| compound | symmetry | method | remark | top zone-centre optical mode [cm-1] |
|---|---|---|---|---|
| Pb2SnSe3 | Immm, No. 71 | GGA-PBE | without LO-TO splitting | 127 |